First-principles data

| compound | space group | system | observed | method | remark | result |
|---|---|---|---|---|---|---|
| CoPd5 | #65 | - | - | MEAM (force field) | without LO-TO splitting | top zone-centre optical mode 246 cm⁻¹ |
| AgAl6CoCu2 | #156 | - | - | r²SCAN | - | mass per unit volume 5.081 g/cm3; mean nearest-neighbour distance 2.423 Å; a-axis lattice constant 4.141 Å; length of lattice vector c 10.03 Å; average distance from the Ag site to its 11 nearest neighbors 2.701 Å |
| ClLiO2 | #63 | - | - | B1WC | - | calculated energy band gap 4.20 eV |
| Nb11Ti | #71 | pressurized to 4 GPa | - | r²SCAN | - | near-Fermi-level density of states (DOS, window half-width ≈ 0.4 eV) 1.366 states/eV per atom |
| AlH6Lu | #166 | - | - | r²SCAN | - | formation enthalpy -0.31 eV atom⁻¹ |
| CoRh3Sc2Sn2 | #69 | - | - | r²SCAN | - | volume per atom 16.1 A^3/atom |
| Cu2AlBSe4 | I-4 | - | - | HSE | - | formation enthalpy -0.52 eV atom⁻¹ |
| Ni6PtSn | #123 | - | - | r²SCAN | - | formation enthalpy -0.10 eV atom⁻¹ |
| CdCo4Pt5 | #123 | - | - | GGA-PBEsol | - | c11 421.2 GPa; c12 103.4 GPa; c13 175.4 GPa; c33 312.5 GPa; c44 104.0 GPa; VRH Poisson's ratio 0.312 |
| chalcostibite CuS2Sb | - | under uniaxial strain of -3.6% in the [010] direction, other dimensions fixed | unstrained CuS2Sb (Pnma): smallest direct gap 1.6 eV (300 K, optical absorption) | r²SCAN | - | calculated lowest direct band-gap energy E_dir 1.302 eV |
| Au4Mg3Mn | #139 | - | - | WC | - | net magnetization 0.50 μ_B/atom |
| BiLu | #221 | - | - | DFT-LDA | - | volume per atom 25.8 A^3/atom |
| C6H6Br2As2O | P-1 | - | - | rVV10 | - | average electron effective mass 1.83 m_e |
| Cd2HgS2Se | #156 | - | - | MACE-MPA-0 (machine-learned potential) | - | min. optical phonon freq. at Γ (imag. as negative) 25.14 cm⁻¹ |
| fcc Rh | - | biaxial ε_∥ = -2%, (110) plane | - | GFN1-xTB (tight binding) | - | strain energy E_s 10.81 meV per atom; average of the two in-plane principal stresses (tension taken as positive) -6.173 GPa |
| C8H9NSe | #2 | - | - | rVV10 | - | calculated lowest direct band-gap energy E_dir 1.938 eV |
| MnS | #186 | at the lattice parameters of MgS | - | DFT-LDA | - | net magnetization 2.45 μ_B/atom |
| Mn6SnZn | #6 | pressurized to 4 GPa | - | HSE | doubtful: the cells may be in different spin or electronic states, so their differences needn't come from the stated change | near-Fermi-level density of states (DOS, window half-width ≈ 0.2 eV) 0.348 states/eV per atom; DOS spin polarization near E_F 8.45 %; highest spin magnetic moment among all atomic sites 3.828 μB |
| perovskite CaH3Rb | - | biaxial ε_∥ = +2.4%, (001) plane | - | r²SCAN | - | strain energy E_s 3.516 meV per atom; average of the two in-plane principal stresses (tension taken as positive) 1.342 GPa |
| Ag12NiIn3 | P4/mmm | -1.2% uniaxial strain along [001] | - | MACE-MPA-0 (machine-learned potential) | - | volume per atom 18.3 A^3/atom |
| Ca2BaI6 | P-31m | at 1 GPa | - | r²SCAN | - | calculated lowest direct band-gap energy E_dir 4.136 eV |
| AlGaIn2Zr4 | #65 | biaxial ε_∥ = -2%, (001) plane | - | GGA-PBEsol | doubtful | strain energy E_s 10.56 meV per atom |
| La3Pd4Ag4 | Immm | - | - | GGA-PBEsol | - | formation enthalpy -0.48 eV atom⁻¹ |
| C15 Co2Zr | - | biaxial ε_∥ = +1%, (001) plane | - | MACE-MPA-0 (machine-learned potential) | - | min. optical phonon freq. at Γ (imag. as negative) 102.4 cm⁻¹ |